First-principles data

According to ωB97M-V//ωB97X-D3(BJ), the gas-phase dissociative electron attachment e⁻ + ZrPhCl3 → ZrPhCl2 + Cl⁻ (remark: not checked against measurements) has a thermochemical threshold energy at 0 K of 1.48 eV.

According to CCSD(T)//ωB97X-D3(BJ), dissociative electron attachment to gas-phase CI₂ yielding CI⁻ + I (remark: not checked against measurements) has a thermochemical threshold energy at 0 K of 0.35 eV.

At the B2GP-PLYP-D3(BJ)//ωB97X-D3(BJ) level, the gas-phase ion-pair formation e⁻ + HMe-amd → CH3NHC(CH3)NCH2⁺ + H⁻ + e⁻ (parent molecule: N,N'-dimethylacetamidine) (remark: not checked against measurements) shows a thermochemical threshold energy at 0 K of 8.69 eV.

According to CCSD(T)//ωB97X-D3(BJ), the gas-phase ion-pair formation e⁻ + AsH2(vinyl) → AsH2⁻ + C2H3⁺ + e⁻ (remark: not checked against measurements) has a thermochemical threshold energy at 0 K of 10.41 eV.

At the r²SCAN-D4//ωB97X-D3(BJ) level, the gas-phase dissociative electron attachment e⁻ + Ru(EtCp)2 → Ru(EtCp) + EtCp⁻ (remark: not checked against measurements) shows a thermochemical threshold energy at 0 K of 4.24 eV.

At the PBE0-D3(BJ)//ωB97X-D3(BJ) level, the gas-phase dissociative ionization e⁻ + TiCl4(PH3) → TiCl4⁺ + PH3 + 2 e⁻ (remark: not checked against measurements) shows a thermochemical threshold energy at 0 K of 11.39 eV.

At the r²SCAN-D4//ωB97X-D3(BJ) level, the gas-phase dissociative ionization e⁻ + ZrF4(PMe3) → ZrF3(PMe3) + F⁺ + 2 e⁻ (remark: not checked against measurements) shows a thermochemical threshold energy at 0 K of 24.16 eV.

At the PBE0-D3(BJ)//ωB97X-D3(BJ) level, the gas-phase dissociative electron attachment e⁻ + MoO2Cl2(OMe2) → MoOCl2(OMe2)⁻ (as loosely held pieces) + O (remark: not checked against measurements) shows a thermochemical threshold energy at 0 K of 4.08 eV.

According to B2GP-PLYP-D3(BJ)//ωB97X-D3(BJ), the reaction Mo(C₆H₆)(CO)₂(g) + e⁻ → Mo(CO)₂⁻(g) + C₆H₆⁺(g) + e⁻ (remark: not checked against measurements) has a thermochemical threshold energy at 0 K of 11.08 eV.

At the B2GP-PLYP-D3(BJ)//ωB97X-D3(BJ) level, the gas-phase dissociative electron attachment e⁻ + (CH2SiCl2)2 → C2H4Cl3Si2 (SMILES Cl[Si]1C[Si](Cl)(Cl)C1) + Cl⁻ (parent molecule: 1,1,3,3-tetrachloro-1,3-disilacyclobutane) (remark: not checked against measurements) shows a thermochemical threshold energy at 0 K of 1.19 eV.

At the ωB97M-V//ωB97X-D3(BJ) level, the ionizing collision of an electron with a free Si(SiH₃)F molecule producing Si(SiH₃) + F⁺ + 2e (remark: not checked against measurements) shows a thermochemical threshold energy at 0 K of 23.47 eV.

According to r²SCAN-D4//ωB97X-D3(BJ), the gas-phase dissociative electron attachment e⁻ + AlBr3(NHMe2) → AlBr2(NHMe2) + Br⁻ (remark: not checked against measurements) has a thermochemical threshold energy at 0 K of 1.20 eV.

According to B2GP-PLYP-D3(BJ)//ωB97X-D3(BJ), dissociative electron attachment to gas-phase AlH₃(NH₃) yielding H⁻ and AlH₂(NH₃) (remark: not checked against measurements) has a thermochemical threshold energy at 0 K of 3.17 eV.

According to r²SCAN-D4//ωB97X-D3(BJ), the gas-phase dissociative ionization e⁻ + SiMe(OMe) → Si(OMe)⁺ + CH3 + 2 e⁻ (remark: not checked against measurements) has a thermochemical threshold energy at 0 K of 9.29 eV.

At the B2GP-PLYP-D3(BJ)//ωB97X-D3(BJ) level, the gas-phase dissociative electron attachment e⁻ + AlMe2(OPh) → AlMe2⁻ + OPh (remark: not checked against measurements; spin-contaminated) shows a thermochemical threshold energy at 0 K of 3.75 eV.

According to ωB97M-V//ωB97X-D3(BJ), dissociative electron attachment to gas-phase HfClBr₂ yielding HfBr₂⁻ + Cl (remark: not checked against measurements) has a thermochemical threshold energy at 0 K of 3.70 eV.